Computed values

## NiF2(110) surface, reaction NiBr2* → Ni vacancy + NiBr2(g) at a top Ni atom (originally bonded to 5 F), simulation cell with a 1.20 nm² cross-section parallel to the surface
rev-vdW-DF2//r2SCAN+rVV10 results
remark: not checked against measurements; its electronic state is in doubt
etch product desorption energy: 3.45 eV

## α-aluminium oxide (space group R-3c, #167), ruthenium substituting for aluminum, charge -2, spin 1/2, about C1 symmetry, nucleus: O with 3 Al at 1.77 to 1.90 Å and 1 Ru at 2.10 Å, 2.1 Å from the atom with the most spin
PBEsol on HSE06 geometries results
remark: this charge is never the stable one
¹⁷O A_iso: -0.80 MHz
¹⁷O anisotropic hfi parameter (A∥ − a)/2: -1.22 MHz
electric quadrupole interaction constant eQV_zz/h of O-17: 2.22 MHz
local spin population from Voronoi analysis: 0.007 electrons

## CH3CH2I* → C2H5* + I* on EtCp-precovered Ru(0001) (1.9 EtCp/nm²), 1.59 nm² of surface per periodic cell
RPBE//rev-vdW-DF2 results
remark: the clean surface's cell may differ in width; further bonds break past the saddle
transition-state destabilisation relative to the clean surface, both energies referenced to the gas (positive = less stable): 0.36 eV

## reaction vtms* → Si(CH3)2(CHCH2)* + CH3* on Al/Cu-terminated θ-CuAl2(101), vtms: vinyltrimethylsilane, SiC5H12
optB88-vdW//rev-vdW-DF2 results
remark: not checked against measurements
ΔE of reaction with adsorbates at infinite separation: 0.24 eV

## gas-phase protonolysis SnCl2 + CH3C(O)OH → Sn(CH3C(O)O)Cl + HCl
ωB97M-V//ωB97X-D3(BJ) results
Eckart tunneling coefficient of the highest-lying transition state at 100 °C: 1
Eckart tunneling coefficient of the highest-lying transition state at 200 °C: 1
Eckart tunneling coefficient of the highest-lying transition state at 300 °C: 1
Eckart tunneling coefficient of the highest-lying transition state at 400 °C: 1

## cubic gallium monoarsenide (space group F-43m, #216), arsenic vacancy in the arsenic core of the Lomer dislocation, Burgers vector 1/2⟨110⟩, line along ⟨110⟩, glide plane (001), core structure: 5/7 ring, one defect per 16.0 Å of line
HSE06 on r2SCAN geometries results
remark: the same calculation in r2SCAN missed its lab check in Si; includes the potential of a charged line, which depends on the cell; the crystal between the cell's cores is strongly sheared
E_bind to the dislocation, positive when bound, EF at 47% of Eg from the valence band maximum, q_core = -1 and q_bulk = +1: 1.62 eV
dislocation binding energy of the defect with charge +1, positive if attractive: 1.39 eV
dislocation binding energy of the defect with charge -1, positive if attractive: 1.94 eV

## α-cristobalite SiO2(101) with 4.9 Q³ silanols/nm², C atom (in a molecule with no bond to the surface; bonded to H, 2 C and Hf; one of 10 alike) of intact adsorbed HfCp2Me2, θ = 0.61 nm⁻²
HSE06 ΔSCF on r2SCAN+rVV10 geometries results
remark: not checked against measurements
core-level C 1s binding-energy shift (relative to C bonded to H, 2 C and Hf in gaseous HfCp2Me2): -0.39 eV

## HfZrO4 (space group Pc), La on Hf's site next to La on Zr's site, an ordered alloy, in its lowest form at each charge
DD-r2SCAN results
remark: the pair may not be bound; not checked against measurements
Ω_rel for q = -2 with EF at the valence-band maximum: 29.5 Å^3
relaxation volume for q = -2, EF at the CBM: 25.2 Å^3
slope of defect formation energy vs. (001) biaxial tensile strain, charge state -2, Fermi level at VBM: -517 meV/%
strain sensitivity of the charged-state formation energy at the VBM, q = -2, uniaxial tensile stress along [100], signed per unit tensile strain: -114 meV/%